DFT results

* amorphous InGaZnO$_4$, H atom (neighbours Ga at 1.65 Å (which has 3 O), Zn at 1.72 Å (3 O); nearest O at 2.75 and 2.85 Å) at an O vacancy holding one H (charge 0; as H on metal; the missing O was bonded to 1 Ga and 2 Zn; nearest metals Ga at 1.7 Å, Zn at 2.1 Å, In at 2.6 Å, Zn at 3.0 Å and Zn at 3.4 Å): DFT-r2SCAN (remark: a learned potential made the glass; this form is never the stable one in HSE06) s-orbital spin population in the atom's PAW sphere 0.008 electrons